First-principles data

## Ba₃Ir₂H₁₂ [P3̄m1, #164], n-type carriers
r²SCAN + spin-orbit coupling results
Seebeck coefficient at 900 K and a carrier concentration of 1e+18 cm⁻³: -754 uV/K
Seebeck coefficient at 900 K and a carrier concentration of 1e+19 cm⁻³: -556 uV/K
Seebeck coefficient at 900 K and a carrier concentration of 1e+20 cm⁻³: -357 uV/K
Seebeck coefficient at 900 K and a carrier concentration of 1e+21 cm⁻³: -157 uV/K

## CsSn₂Cl₅ [I4/mcm, #140], valence-band holes
HSE06 + spin-orbit coupling results
Seebeck coefficient at 900 K and a carrier concentration of 1e+18 cm⁻³: 784 uV/K
Seebeck coefficient at 900 K and a carrier concentration of 1e+19 cm⁻³: 585 uV/K
Seebeck coefficient at 900 K and a carrier concentration of 1e+20 cm⁻³: 387 uV/K
Seebeck coefficient at 900 K and a carrier concentration of 1e+21 cm⁻³: 187 uV/K

## CsHoS₂ [R3̄m, #166], n-type carriers
r²SCAN + spin-orbit coupling results
Seebeck coefficient at 900 K and a carrier concentration of 1e+18 cm⁻³: -655 uV/K
Seebeck coefficient at 900 K and a carrier concentration of 1e+19 cm⁻³: -457 uV/K
Seebeck coefficient at 900 K and a carrier concentration of 1e+20 cm⁻³: -263 uV/K
Seebeck coefficient at 900 K and a carrier concentration of 1e+21 cm⁻³: -100 uV/K

## ReGaSi [P4/nmm, #129], n-type carriers
r²SCAN + spin-orbit coupling results
remark: The undoped crystal's own electrons and holes change the coefficient by 10 μV/K or more up to 10¹⁸ per cm³ at 300 K, up to 10¹⁹ at 600 K and up to 10²⁰ at 900 K, and the second set's often at heavier doping and lower temperature too. Those values hang on the gap, and on giving electrons and holes the same relaxation time. HSE06 gives these bands a gap of 0.63 eV
Seebeck coefficient at 900 K and a carrier concentration of 1e+18 cm⁻³: -1 uV/K
Seebeck coefficient at 900 K and a carrier concentration of 1e+19 cm⁻³: -51 uV/K
Seebeck coefficient at 900 K and a carrier concentration of 1e+20 cm⁻³: -255 uV/K
Seebeck coefficient at 900 K and a carrier concentration of 1e+21 cm⁻³: -137 uV/K

## Ba(SCN)2 [C2/c], holes
HSE06 + spin-orbit coupling results
remark: The holes are so heavy that they may hop rather than move in bands, which the calculation assumes
Seebeck coefficient at 900 K and a carrier concentration of 1e+18 cm⁻³: 854 uV/K
Seebeck coefficient at 900 K and a carrier concentration of 1e+19 cm⁻³: 656 uV/K
Seebeck coefficient at 900 K and a carrier concentration of 1e+20 cm⁻³: 457 uV/K
Seebeck coefficient at 900 K and a carrier concentration of 1e+21 cm⁻³: 261 uV/K

## Li₂O₂ [P6̄2m, #189], valence-band holes
r²SCAN + spin-orbit coupling results
Seebeck coefficient at 900 K and a carrier concentration of 1e+18 cm⁻³: 818 uV/K
Seebeck coefficient at 900 K and a carrier concentration of 1e+19 cm⁻³: 620 uV/K
Seebeck coefficient at 900 K and a carrier concentration of 1e+20 cm⁻³: 422 uV/K
Seebeck coefficient at 900 K and a carrier concentration of 1e+21 cm⁻³: 231 uV/K

## SmBi2O4I [P4/mmm], holes
r²SCAN + spin-orbit coupling results
Seebeck coefficient at 900 K and a carrier concentration of 1e+18 cm⁻³: 730 uV/K
Seebeck coefficient at 900 K and a carrier concentration of 1e+19 cm⁻³: 535 uV/K
Seebeck coefficient at 900 K and a carrier concentration of 1e+20 cm⁻³: 338 uV/K
Seebeck coefficient at 900 K and a carrier concentration of 1e+21 cm⁻³: 151 uV/K

## ZrSnO₃ [R3̄, #148], n-type carriers
r²SCAN + spin-orbit coupling results
Seebeck coefficient at 900 K and a carrier concentration of 1e+18 cm⁻³: -802 uV/K
Seebeck coefficient at 900 K and a carrier concentration of 1e+19 cm⁻³: -604 uV/K
Seebeck coefficient at 900 K and a carrier concentration of 1e+20 cm⁻³: -406 uV/K
Seebeck coefficient at 900 K and a carrier concentration of 1e+21 cm⁻³: -207 uV/K